DFT results

Ga2SiO5 [Pnnm]
functional: r²SCAN
formation energy: -2.4 eV per atom